La2Au2CuPt3 (space group Cm), +1.2% biaxial strain in the (001) plane; PET-OMat-S (machine-learned potential); energy relative to the unstrained cell: 2.182 meV/atom; mean in-plane stress, positive in tension: 1.368 GPa
tetragonal Ag5Cu3 (space group I4mm), uniaxial strain ε = -3% along [100]; EAM (force field); energy relative to the unstrained cell: 2.580 meV/atom; uniaxial stress, positive in tension: -1.700 GPa
triclinic C17H15NO4 (space group P1), +1% isotropic strain within the (001) plane; rVV10; energy relative to the unstrained cell: -0.001 meV/atom; mean in-plane stress, positive in tension: 0.133 GPa
monoclinic Ag4SnSiS2Te4 (space group Cm), uniaxial strain ε = +1.2% along [010]; SevenNet-l3i5 (machine-learned potential) (remark: doubtful: it relaxed to a cell whose proportions differ from the given one's by over 8%); energy relative to the unstrained cell: 0.224 meV/atom; uniaxial stress, positive in tension: 0.208 GPa
trigonal Nb3CoNi2Si3 (space group P3m1), -0.5% isotropic strain within the (0001) plane; r2SCAN; energy relative to the unstrained cell: 0.786 meV/atom; mean in-plane stress, positive in tension: -1.427 GPa
L12 NbRu3 (space group Pm-3m), +2.4% [110] uniaxial strain, lateral dimensions fixed; r2SCAN (remark: doubtful); energy relative to the unstrained cell: 11.09 meV/atom
monoclinic TaNb2Mo3 (space group P2/m), -1.5% isotropic strain within the (001) plane; PET-MAD-S 1.6 (machine-learned potential); energy relative to the unstrained cell: 4.945 meV/atom; mean in-plane stress, positive in tension: -3.120 GPa
monoclinic Zn3CdHgSeTe4 (space group Pm), uniaxial strain ε = +1.5% along [010]; PBEsol; energy relative to the unstrained cell: 0.582 meV/atom; uniaxial stress, positive in tension: 0.602 GPa
ε-InSe, uniaxial strain ε = +2.4% along [11-20]; MACE-MPA-0+D3(BJ) (machine-learned potential); energy relative to the unstrained cell: 2.781 meV/atom; uniaxial stress, positive in tension: 1.204 GPa
HfRhP (space group Pnma), +1.5% biaxial strain in the (001) plane; HSE06; energy relative to the unstrained cell: 8.033 meV/atom; mean in-plane stress, positive in tension: 5.644 GPa
monoclinic Sr3MoO6 (space group C2/m), -2.25% [010] uniaxial strain, lateral dimensions fixed; r2SCAN; energy relative to the unstrained cell: 4.670 meV/atom; uniaxial stress, positive in tension: -4.224 GPa
tetragonal La5CoSn (space group P4/mmm), -1.2% isotropic strain within the (001) plane; MACE-MPA-0 (machine-learned potential); energy relative to the unstrained cell: 1.870 meV/atom; mean in-plane stress, positive in tension: -0.872 GPa